| formula | symmetry | system | functional | remark | result |
|---|---|---|---|---|---|
| rocksalt ScP | - | - | r2SCAN + spin-orbit coupling | The undoped crystal's own electrons and holes change the coefficient by 10 μV/K or more up to 10²¹ per cm³ at 300 K, up to 10²¹ at 600 K and up to 10²¹ at 900 K, and the second set's often at heavier doping and lower temperature too. Those values, of which some even have their sign reversed, hang on the overlap, and on giving electrons and holes the same relaxation time. r2SCAN can close a real gap. HSE06 gives these bands no gap | undoped Seebeck coefficient with scattering by density of states (300 K) -2 μV/K; undoped Seebeck coefficient with scattering by density of states (600 K) -4 μV/K; undoped Seebeck coefficient with scattering by density of states (900 K) -6 μV/K |
| hexagonal Tl2Ba | P63/mmc | - | r2SCAN | - | plasma energy 1.8 eV; root mean square Fermi speed 0.64 ×10⁶ m/s; coupling weighted logarithmic mean phonon energy 6.9 meV; coupling weighted root mean square phonon energy 8.1 meV; lambda times mean square phonon energy 6.8 meV²; phonon energy below which half of lambda lies 8.0 meV |
| orthorhombic Ti2NdLiO6 | Pmc21 | evaluated at temperature T = 300 K | r2SCAN | - | median free path (heat carriers) 38 nm; median speed (heat carriers) 3.6 km/s; median lifetime (heat carriers) 8.8 ps |
| orthorhombic ScY3O6 | Cmc21 | holes in the valence band | r2SCAN + spin-orbit coupling | - | highest power factor over relaxation time (300 K) 11 ×10¹⁰ W/(m K² s); highest power factor over relaxation time (600 K) 18 ×10¹⁰ W/(m K² s); highest power factor over relaxation time (900 K) 24 ×10¹⁰ W/(m K² s) |